Calculated properties

SevenNet-l3i5 (machine-learned potential) run on cubic CuHf intermetallic [Pm-3m] (remark: without LO-TO splitting) finished: highest phonon wavenumber at q = 0 (without LO–TO splitting) = 131 cm^-1
PBEsol run on tetragonal Pt5GeP [P4/mmm] finished: ΔEf = -0.33 eV/atom
TASK run on tetragonal ZnAl2Se2S2 [P-4] finished: electron effective mass = 0.38 m0
GAM run on tetragonal Zr3In2Ga intermetallic [P4/mmm], under uniaxial strain of -0.75% in the [100] direction finished: DOS near EF (about ±0.2 eV) = 0.803 states/eV per atom, E_strain = 0.737 meV/atom, uniaxial stress σ (positive in tension) = -1.123 GPa